Computed values

Formula & Theory & Remark & Result \\
\hline
a single Co adatom on one layer of pseudomorphic Rh on Ru(0001) & r2SCAN+rVV10 & the added element's arrangement is assumed & distance to the nearest Rh atom (at the easiest hop's saddle) 2.37 Å; height above the clean surface's outermost atom (at the easiest hop's saddle) 1.90 Å; Bader charge (at the easiest hop's saddle) 0.36 e; magnitude of its Hirshfeld spin moment (at the easiest hop's saddle) 2.34 μB \\
single Ir atom adsorbed at an A-type, square-microfaceted step of Rh(111) & PBEsol & the adatom is metastable, as it's lower once it enters or rearranges the surface & distance to the nearest Rh atom (at the step's foot) 2.48 Å; Bader charge (at the step's foot) -0.13 e; magnitude of its Hirshfeld spin moment (at the step's foot) 0.00 μB \\
individual ruthenium adatom on a two-monolayer pseudomorphic rhodium film on Ir(111) & PBEsol & functionals disagree on its spin; the added element's arrangement is assumed & distance to the nearest Rh atom (at the easiest hop's saddle) 2.32 Å; height above the clean surface's outermost atom (at the easiest hop's saddle) 1.76 Å; Bader charge (at the easiest hop's saddle) 0.19 e; magnitude of its Hirshfeld spin moment (at the easiest hop's saddle) 1.70 μB \\
single Rh adatom on a pseudomorphic Rh monolayer on Cu(111) & PBEsol & the added element's arrangement is assumed & distance to the nearest Rh atom (at its lowest site) 2.41 Å; height above the clean surface's outermost atom (at its lowest site) 2.06 Å; Bader charge (at its lowest site) 0.08 e; magnitude of its Hirshfeld spin moment (at its lowest site) 0.00 μB \\